Calculated properties

* KScZr2O6 in P4/mmm: r²SCAN (remark: doubtful) hole effective mass (harmonic mean over directions) 1.307 m_e
* Sc3GaO6 in R3, at p = 10 GPa: PBEsol hole effective mass (harmonic mean over directions) 1.153 m_e
* HfZrSn2S8 in Pm, biaxially strained by +2% in the (001) plane, cell otherwise fixed: PBE+D3(BJ) hole effective mass (harmonic mean over directions) 0.652 m_e, E(ε) − E(0) 6.290 meV/atom, mean in-plane normal stress in the tension-positive convention 2.157 GPa
* SnSi4Ge5 in I-4, +1% [100] uniaxial strain: GFN1-xTB (tight binding) hole effective mass (harmonic mean over directions) 0.166 m_e, E(ε) − E(0) 0.590 meV/atom, uniaxial stress (tension positive) 0.791 GPa
* Ca2PI in R-3m, -1.2% [11-20] uniaxial strain: PBE hole effective mass (harmonic mean over directions) 0.707 m_e, E(ε) − E(0) 0.890 meV/atom, uniaxial stress (tension positive) -0.758 GPa
* In7AlN8 in Pm: r²SCAN hole effective mass (harmonic mean over directions) 0.165 m_e
* ZnSe (zinc(II) selenide) in R3m: PBEsol hole effective mass (harmonic mean over directions) 0.232 m_e [observed: ZnSe (zincblende, F-43m): hole mass 0.6 m_e]
* Zn2TeSe in P3m1: PBE hole effective mass (harmonic mean over directions) 0.203 m_e
* Mg2Zn2TeSe3 in Fmm2, biaxially strained by -0.75% in the (001) plane: PBE hole effective mass (harmonic mean over directions) 0.359 m_e, E(ε) − E(0) 0.550 meV/atom, mean in-plane normal stress in the tension-positive convention -0.419 GPa
* WMoS4 in P-6m2: PBE+D3(BJ) hole effective mass (harmonic mean over directions) 0.675 m_e
* MgSn3O4 in P4mm: rev-vdW-DF2 hole effective mass (harmonic mean over directions) 0.939 m_e
* Bi3Te2Se in P3m1, biaxially strained by -1.6% in the (0001) plane: PBE+D3(BJ) (remark: doubtful: the gap is so narrow that the bands may be inverted) hole effective mass (harmonic mean over directions) 0.134 m_e
* HfZr2SiO8 in I-4, at p = 15 GPa: PBE hole effective mass (harmonic mean over directions) 1.993 m_e
* KScPBr in R3m: PBE (remark: doubtful) hole effective mass (harmonic mean over directions) 1.687 m_e
* HfSiO4 (hafnium orthosilicate) in F-43m: PBE (remark: doubtful) hole effective mass (harmonic mean over directions) 1.960 m_e
* In2SSe2 in P-3m1: mBJ hole effective mass (harmonic mean over directions) 0.454 m_e
* Pb2SnTiO6 in P4mm: PBE hole effective mass (harmonic mean over directions) 0.665 m_e
* GeSi2N4 in Cc, biaxially strained by -1.5% in the (001) plane: LDA (remark: doubtful) hole effective mass (harmonic mean over directions) 1.290 m_e
* Cd3ZnS2Se2 in R3m: PBEsol hole effective mass (harmonic mean over directions) 0.213 m_e
* SrAl2ZrO6 in R32, at p = 16 GPa: revTPSS (remark: doubtful) hole effective mass (harmonic mean over directions) 1.043 m_e
* Y2WO6 (yttrium oxytungstate) in Cmce: PBEsol (remark: doubtful) hole effective mass (harmonic mean over directions) 1.440 m_e
* BaCaTi2O6 in P4mm: PW91 hole effective mass (harmonic mean over directions) 1.424 m_e
* GeSb2S4 in R3m, -0.5% [0001] uniaxial strain: rVV10 (remark: doubtful: the gap is so narrow that the bands may be inverted) hole effective mass (harmonic mean over directions) 0.364 m_e
* SnSi5C6 in P3m1: GFN1-xTB (tight binding) hole effective mass (harmonic mean over directions) 1.193 m_e, G_H 124.3 GPa, VRH Young's modulus 309.1 GPa, elastic constant C11 397.9 GPa, elastic constant C12 129.0 GPa
* h-BN in P63/mmc, +1% uniaxial strain along [1-100]: vdW-DF-cx (remark: doubtful) hole effective mass (harmonic mean over directions) 0.919 m_e
* PbSiN2 in P3m1, +1% biaxial strain in the (0001) plane: LDA hole effective mass (harmonic mean over directions) 0.457 m_e
* GaAlN2 in P3m1, +1% [0001] uniaxial strain: LDA hole effective mass (harmonic mean over directions) 0.610 m_e, E(ε) − E(0) 1.231 meV/atom, uniaxial stress (tension positive) 3.681 GPa
* LaOBiS2 in P4/nmm, -0.75% uniaxial strain along [110]: r2SCAN+rVV10 (remark: doubtful) hole effective mass (harmonic mean over directions) 0.228 m_e
* wurtzite cadmium telluride in P63mc: PBE hole effective mass (harmonic mean over directions) 0.167 m_e [observed: CdTe (F-43m): hole mass 0.63 m_e]
* CdGaAlSe4 in I-4: r2SCAN+D4 hole effective mass (harmonic mean over directions) 0.970 m_e
* MgNb2O6 (magnesium niobate) in P2/c: PBEsol hole effective mass (harmonic mean over directions) 3.136 m_e, energy relative to the ordered Pbcn structure 88.08 meV/atom
* rhombohedral Al4C3 in R-3m, +1.2% uniaxial strain along [1-100]: revPBE+D3(BJ) hole effective mass (harmonic mean over directions) 0.734 m_e